{"compound": "interstitial O2 in low-density a-InGaZnO4 (5.24 g/cm³)", "system": "site bordering a void, geometry at charge 0: spin-triplet O2, both O atoms without metal bonds", "method": "DD-PBE0", "remark": "a learned potential made the glass; not checked against measurements, and a related check on crystals missed; one site in one model; includes a lasting rearrangement of the glass", "effective correlation energy U [eV]": 0.38}
{"compound": "O interstitial in amorphous In-Ga-Zn-O (In:Ga:Zn = 1:2:1)", "system": "site relaxing to a peroxide at q = 0, with O–Ga = 1.97 Å and O–Zn = 2.06 Å on one O, O–In = 2.15 and 2.16 Å on the other", "method": "HSE06", "remark": "a learned potential made the glass; not checked against measurements, and a related check on crystals missed; a single hole may be bound too weakly; one site in one model", "effective correlation energy U [eV]": -1.43}
{"compound": "self-trapped holes (a peroxide at charge +2) in amorphous In-Ga-Zn oxide (In:Ga:Zn = 2:1:2)", "system": "on atoms within a few Å of an O site at the top of the valence band, originally bonded to Zn at 1.91 Å, Zn at 1.95 Å, In at 2.04 Å, Zn at 2.22 Å", "method": "DD-PBE0", "remark": "a learned potential made the glass; not checked against measurements, and a related check on crystals missed; a single hole may be bound too weakly; one site in one model", "effective correlation energy U [eV]": -0.39}
{"compound": "interstitial O in amorphous Ga-Zn oxide (Ga:Zn = 2:1)", "system": "at a site where it rests at charge 0 as a peroxide ion, with O bonded to Ga at 1.90 Å, Zn at 2.15 Å, Zn at 2.31 Å, and O bonded to Zn at 2.01 Å, Zn at 2.04 Å", "method": "HSE06 (relaxed in HSE06)", "remark": "a learned potential made the glass; not checked against measurements, and a related check on crystals missed; one site in one model", "effective correlation energy U [eV]": -0.18}
{"compound": "interstitial H near the monoclinic HfO2(001)/amorphous SiO2 interface", "system": "monoclinic HfO2 region, 4.7 Å from interface 1, coordination changing from 1 O at q = +1 to 3 Hf at q = -1", "method": "r²SCAN", "remark": "one site in one model; the H stays a proton, with its electrons on the stack's own atoms; the same calculation in HSE06 missed its lab check", "effective U for charge state 0 [eV]": -2.51}
{"compound": "O interstitial in amorphous In-Ga-Zn-O (In:Ga:Zn = 1:3:2)", "system": "at a site where it rests at charge 0 as a peroxide ion, with O bonded to Ga at 1.88 Å, Zn at 2.08 Å, and O bonded to Ga at 1.84 Å", "method": "HSE06 (relaxed in HSE06)", "remark": "a learned potential made the glass; not checked against measurements, and a related check on crystals missed; one site in one model", "effective correlation energy U [eV]": -0.44}
{"compound": "N on O's site in amorphous In-Ga-Zn oxide (In:Ga:Zn = 4:1:1)", "system": "at an O site originally bonded to Ga at 2.00 Å, Zn at 2.07 Å, In at 2.27 Å, In at 2.30 Å", "method": "DD-PBE0", "remark": "a learned potential made the glass; not checked against measurements, and a related check on crystals missed; a single hole may be bound too weakly; one site in one model; includes a lasting rearrangement of the glass", "effective correlation energy U [eV]": -0.63}
{"compound": "dangling bond of O3≡Si• type near the Si(001)/SiO2 interface", "system": "at a depth of 3.1 Å in amorphous SiO2 from interface 1", "method": "HSE06", "remark": "one site in one model; this method missed its lab check", "effective U for charge state 0 [eV]": 1.26}
{"compound": "O interstitial in amorphous In-Ga-Zn-O (In:Ga:Zn = 1:1:2)", "system": "at a site where it rests at charge 0 as a peroxide ion, with O bonded to Ga at 2.14 Å, Zn at 2.16 Å, In at 2.22 Å, and O bonded to Ga at 1.91 Å, Zn at 2.10 Å, Zn at 2.11 Å", "method": "HSE06 (relaxed in HSE06)", "remark": "a learned potential made the glass; not checked against measurements, and a related check on crystals missed; one site in one model", "effective correlation energy U [eV]": -0.79}
{"compound": "interstitial O in amorphous In-Ga oxide (In:Ga = 1:5)", "system": "at a site where it rests at charge 0 as a peroxide ion, with O bonded to Ga at 2.00 Å, Ga at 2.02 Å, and O bonded to Ga at 1.86 Å, In at 2.52 Å", "method": "HSE06", "remark": "a learned potential made the glass; not checked against measurements, and a related check on crystals missed; a single hole may be bound too weakly; one site in one model", "effective correlation energy U [eV]": -1.01}
{"compound": "an O vacancy near the interface of amorphous HfO2 on amorphous InGa3Zn2O8", "system": "2.6 Å into the amorphous InGa3Zn2O8 from interface 2, at a site bonded to 1 Ga + 1 In + 1 Zn", "method": "HISS", "remark": "one site in one model; not converged with the cell's size; a lower structure may be missing; the same calculation in HSE06 missed its lab check", "effective U for charge state +1 [eV]": -1.44}
{"compound": "interstitial H near the interface of SiO2 on 4H-SiC(1-100)", "system": "2.9 Å into the 4H-SiC from interface 1, bonded to 1 C + 1 Si at charge +1, bonded to 3 Si at charge -1", "method": "HSE06", "remark": "one site in one model; its depth differs with its charge; this method missed its lab check", "effective U for charge state 0 [eV]": -1.15}
{"compound": "an N vacancy near the interface of Al2O3 on Al0.25Ga0.75N(0001)", "system": "1.5 Å into the Al0.25Ga0.75N from interface 1, the Ga face, (0001), of Al0.25Ga0.75N against Al2O3, at a site bonded to 1 Al + 3 Ga", "method": "HSE06", "remark": "one site in one model; the defect moves or rebonds away from this site; this method missed its lab check", "effective U for charge state 0 [eV]": -0.84}
{"compound": "Ga vacancy near the interface of Al2O3 on GaN(0001)", "system": "interface 1: Ga-polar GaN(0001) against Al2O3, site 0.8 Å into GaN with 3 N and 1 O neighbours", "method": "HSE06", "remark": "one site in one model; the defect moves or rebonds away from this site; includes a wider rearrangement of the stack; not converged with the cell's size; a broken-symmetry spin state; this method missed its lab check", "effective U for charge state +1 [eV]": -0.03, "effective U for charge state 0 [eV]": -0.79}
{"compound": "N on O's site in amorphous In-Ga-Zn oxide (In:Ga:Zn = 5:1:3)", "system": "at an O site originally bonded to Ga at 1.88 Å, In at 2.16 Å, In at 2.18 Å, In at 2.23 Å", "method": "HSE06", "remark": "a learned potential made the glass; not checked against measurements, and a related check on crystals missed; a single hole may be bound too weakly; one site in one model", "effective correlation energy U [eV]": -0.10}
{"compound": "intact O2 molecule in the interstitial space of amorphous In–Ga–Zn oxide (In/Ga/Zn = 3/2/1)", "system": "site bordering a void, geometry at charge 0: spin-triplet O2, both O atoms without metal bonds", "method": "DD-PBE0", "remark": "a learned potential made the glass; not checked against measurements, and a related check on crystals missed; one site in one model; includes a lasting rearrangement of the glass", "effective correlation energy U [eV]": -0.51}